{"formula": "perovskite-phase SrTiO₃ with Ba occupying 3 of the Sr sites in 4 formula units", "case": "fully optimized lattice, most stable atomic arrangement found", "xc": "HSE06 on r2SCAN+rVV10 geometries", "remark": "not checked against measurements; a lower form of the perovskite cell exists", "ΔEf w.r.t. 0.25 SrTiO₃ + 0.75 BaTiO₃ (both perovskite) [meV per formula unit]": 22.1}